First-principles data

compound; space group; system; method; result
CS2; Cmce; -; r2SCAN-L; "strong-absorption edge at α = 10 × 10⁴ cm⁻¹ 3.432 eV; reflectance R at λ = 589 nm 14.87 %; real refractive index (589 nm) 2.255; extinction coefficient at 589 nm 0.000; real refractive index (193 nm) 1.399; extinction coefficient at 193 nm 0.061"
Sr2RhPt3Si4; No. 115; -; AM05; cell volume per atom 18 Å3/atom
Ti2SnPtS8; P3m1; -1.6% biaxial strain in the (0001) plane; GW (G0W0 from HSE06); calculated smallest valence-to-conduction band gap at the same k-point 1.575 eV
Y4Hf3Zr3O18; No. 8; -; r2SCAN0; calculated smallest valence-to-conduction band gap at the same k-point 5.603 eV
V2PdCu; P4/mmm; -; PET-OMat-S (machine-learned potential); "VRH shear modulus G 69.32 GPa; E_VRH 184.1 GPa; C11 227.4 GPa; C12 183.7 GPa; C13 132.5 GPa; C33 257.0 GPa"
1T-NbS2; P-3m1; -; GFN1-xTB (tight binding); cell volume per atom 15 Å3/atom
BaYCrNiO5; No. 99; -; r2SCAN meta-GGA; "calculated density 6.090 g/cm^3; average nearest-neighbor distance 2.047 Å; lattice parameter a 3.823 Å; unit-cell edge length c 7.778 Å; avg. NN distance at the Cr site (5 neighbors) 1.931 Å"
ordered Zr0.75Ti0.25O2; No. 121; (001)-plane biaxial strain: +1.6%; HSE06 hybrid DFT; calculated smallest valence-to-conduction band gap at the same k-point 5.102 eV
PdPt4; No. 12; -; GGA-PBEsol; cell volume per atom 15 Å3/atom
MgLa2CrO6; No. 148; -; PBEsol+DMFT; "maximum dynamically screened moment of a d shell in the paramagnetic state 1.943 Bohr magnetons; max. d-shell μ_inst 2.285 Bohr magnetons"
Bi2SeO6; Cmce; -; GGA-PBEsol; "strong-absorption edge at α = 10 × 10⁴ cm⁻¹ 1.622 eV; reflectance R at λ = 589 nm 23.18 %; real refractive index (589 nm) 2.728; extinction coefficient at 589 nm 0.552; real refractive index (193 nm) 2.728; extinction coefficient at 193 nm 1.618"
GdBiSO2; No. 8; -; GGA-PBEsol; cell volume per atom 20 Å3/atom
In2BP2As; No. 119; -; r2SCAN meta-GGA; "VRH shear modulus G 38.95 GPa; E_VRH 100.7 GPa; C11 134.6 GPa; C12 37.55 GPa; C13 60.53 GPa"
CsRbSn2O3; No. 166; -; r2SCAN-L; ΔHf -1.6 eV per atom
ordered TaSe0.75S1.25; No. 8; Cm chemical order, 58% hetero-pairs; HISS+SOC; average DOS within approximately ±0.4 eV of the Fermi level 0.358 states/eV per atom
Cu3AuSn6; No. 166; -; GGA-PBEsol; cell volume per atom 21 Å3/atom